Calculated properties

According to HSE, Ba$_{2}$Cu$_{3}$RhF$_{12}$ in No. 166 has a theoretical E$_{g}$ of 0.2 eV.

At the HSE level, Ba$_{3}$LaO$_{4}$ in No. 31 shows a theoretical E$_{g}$ of 0.6 eV.

At the HSE level, C$_{13}$H$_{9}$N$_{4}$S$_{3}$ in No. 2 shows a theoretical E$_{g}$ of 1.1 eV.

At the GW (G0W0@HSE06) level, CuIn$_{3}$As$_{2}$Te$_{2}$ in No. 115 shows a theoretical E$_{g}$ of 0.6 eV.

In the lab, FeP4 (P21/c) shows a band gap of 0.32 eV (monoclinic, 300 K, thermal gap, twice the resistivity activation energy, resistivity vs temperature). At the G0W0@HSE06 level, α-FeP4 in P21/c (on the r2SCAN structure) shows a theoretical E$_{g}$ of 1.9 eV.

At the HSE level, Rb$_{3}$Pd$_{2}$O$_{6}$ in No. 148 shows a theoretical E$_{g}$ of 0.6 eV.

At the r²SCAN+rVV10 level, Ba$_{4}$AuSbI$_{2}$ in No. 10 shows a theoretical E$_{g}$ of 0.0 eV.

At the HSE level, Cs$_{2}$CrPu$_{2}$Se$_{6}$ in No. 12 shows a theoretical E$_{g}$ of 0.8 eV.